Computed values

At the r²SCAN level, cleavage along the (211) plane of copper (Fm-3m, No. 225) (fracture between adjacent planes of atoms initially 0.73 Å apart) shows a traction (at a rigid opening of 0.15 Å) of 13.0 GPa, a traction (at a rigid opening of 0.3 Å) of 19.4 GPa, a traction (at a rigid opening of 0.45 Å) of 22.0 GPa, a traction (at a rigid opening of 0.53 Å) of 22.4 GPa, a traction (at a rigid opening of 0.6 Å) of 22.2 GPa and a traction (at a rigid opening of 0.8 Å) of 20.8 GPa.
At the r²SCAN level, brittle cleavage along a (111) sheet of Mg solutes occupying Al lattice sites in aluminium (Fm-3m, No. 225) (Γ_Mg = 3.63 nm⁻² (1 per 4 primitive 2D cells), cell charge q = 0, cleaved between atomic planes spaced by 2.30 Å) shows a traction (at a rigid opening of 2.2 Å) of 2.31 GPa.
At the r²SCAN level, cleavage along the (310) plane of iridium (Fm-3m, No. 225) (fracture between adjacent planes of atoms initially 0.61 Å apart) shows a traction (at a rigid opening of 1.05 Å) of 33.8 GPa, a traction (at a rigid opening of 1.4 Å) of 26.3 GPa, a traction (at a rigid opening of 1.9 Å) of 16.3 GPa, a traction (at a rigid opening of 2.6 Å) of 7.01 GPa and a traction (at a rigid opening of 3.6 Å) of 1.75 GPa.
According to PBEsol, brittle cleavage along a (0001) sheet of Ti solutes occupying Co lattice sites in cobalt metal (P63/mmc, No. 194) (Γ_Ti = 4.78 nm⁻² (1 per 4 primitive 2D cells), cell charge q = 0, cleaved between atomic planes spaced by 1.98 Å) has a traction (at a rigid opening of 0.25 Å) of 27.0 GPa, a traction (at a rigid opening of 0.45 Å) of 34.1 GPa, a traction (at a rigid opening of 0.56 Å) of 35.0 GPa, a traction (at a rigid opening of 0.65 Å) of 34.6 GPa, a traction (at a rigid opening of 0.9 Å) of 30.4 GPa and a traction (at a rigid opening of 1.4 Å) of 18.9 GPa.
According to r²SCAN, brittle cleavage along a (0001) sheet of Ti solutes occupying Ru lattice sites in ruthenium metal (P63/mmc, No. 194) (Γ_Ti = 3.95 nm⁻² (1 per 4 primitive 2D cells), cell charge q = 0, cleaved between atomic planes spaced by 2.13 Å) has a traction (at a rigid opening of 0.25 Å) of 30.4 GPa, a traction (at a rigid opening of 0.45 Å) of 37.2 GPa, a traction (at a rigid opening of 0.55 Å) of 37.8 GPa, a traction (at a rigid opening of 0.65 Å) of 37.3 GPa, a traction (at a rigid opening of 0.9 Å) of 33.3 GPa and a traction (at a rigid opening of 1.4 Å) of 21.6 GPa.
At the r²SCAN level, cleavage on the (100) plane of NaCl (Fm-3m) (cut between atomic planes 2.80 Å apart, with Na and Cl outermost on both sides) shows a traction (at a rigid opening of 1.4 Å) of 1.21 GPa, a traction (at a rigid opening of 1.9 Å) of 0.76 GPa, a traction (at a rigid opening of 2.6 Å) of 0.38 GPa and a traction (at a rigid opening of 3.6 Å) of -0.17 GPa.
According to r²SCAN, cleavage along the (001) plane of tungsten silicide (I4/mmm, No. 139) (C11b crystal, decohesion between two silicon planes initially 1.32 Å apart) has a traction (at a rigid opening of 1.4 Å) of 20.7 GPa, a traction (at a rigid opening of 1.9 Å) of 8.86 GPa, a traction (at a rigid opening of 2.6 Å) of 2.84 GPa and a traction (at a rigid opening of 3.6 Å) of 0.73 GPa.